First-principles data

compound; space group; case; theory; result; observed
tetragonal CaAc2O4; I4/mmm; -; r²SCAN; "ρ 7.783 g/cc; mean distance to the closest neighbouring atom 2.245 angstrom; a-axis lattice constant 4.296 angstrom; unit-cell parameter c 12.91 angstrom; ⟨d_NN⟩ (Ca site, 4-fold coordination) 2.148 angstrom"; -
orthorhombic Sc3HfAl2Rh6; Immm; -; PBEsol; "ρ 8.922 g/cc; mean distance to the closest neighbouring atom 2.666 angstrom; a-axis lattice constant 4.390 angstrom; b lattice parameter 6.344 angstrom; unit-cell parameter c 13.16 angstrom; mean interatomic distance between hafnium and its 8 nearest neighbouring atoms 2.706 angstrom"; -
orthorhombic KNaAu2S2; Amm2; -; r²SCAN; "ρ 5.623 g/cc; mean distance to the closest neighbouring atom 2.563 angstrom; a-axis lattice constant 6.580 angstrom; b lattice parameter 6.004 angstrom; unit-cell parameter c 7.776 angstrom; ⟨d_NN⟩ (S site, 2-fold coordination) 2.320 angstrom"; -
tetragonal KGaO2; I-42d; -; r²SCAN; "ρ 3.861 g/cc; mean distance to the closest neighbouring atom 2.065 angstrom; a-axis lattice constant 5.660 angstrom; unit-cell parameter c 7.562 angstrom; ⟨d_NN⟩ (K site, 4-fold coordination) 2.699 angstrom"; KGaO2 (Pbca): density = 3.78 g/cm³
monoclinic Ta10AgAu; C2/m; -; r²SCAN; "ρ 16.44 g/cc; mean distance to the closest neighbouring atom 2.818 angstrom; a-axis lattice constant 6.807 angstrom; b lattice parameter 9.278 angstrom; unit-cell parameter c 6.973 angstrom; lattice parameter β (conventional cell) 104.1 deg"; -
rhombohedral PbSi7; R3; -; r²SCAN; "ρ 4.168 g/cc; mean distance to the closest neighbouring atom 2.383 angstrom; a-axis lattice constant 9.777 angstrom; unit-cell parameter c 5.831 angstrom; ⟨d_NN⟩ (Pb site, 5-fold coordination) 2.767 angstrom"; -
rhombohedral NaHfS2; R-3m; -; r²SCAN; "ρ 5.702 g/cc; mean distance to the closest neighbouring atom 2.641 angstrom; a-axis lattice constant 3.638 angstrom; unit-cell parameter c 20.24 angstrom; ⟨d_NN⟩ (Hf site, 6-fold coordination) 2.585 angstrom"; -
zinc-blende SiGe; F-43m; -1% biaxial strain in the (110) plane; r²SCAN; "ρ 3.989 g/cc; mean distance to the closest neighbouring atom 2.382 angstrom; distance from germanium to the closest atom in its first coordination shell 2.382 angstrom; largest Ge–ligand distance in the first coordination shell 2.394 angstrom; perpendicular strain ε_⊥ along the (110) normal 0.447 %"; -